compound & space group & functional & remark & result \\
\hline
In$_{5}$CoY & No. 123 & DFT-HSE06 & - & theoretical E$_{g}$ 0.00 eV \\
Sc2GeSe4 & C2/m & MACE-MPA-0 (machine-learned potential) & without LO-TO splitting & top zone-centre optical mode 262 cm^-1 \\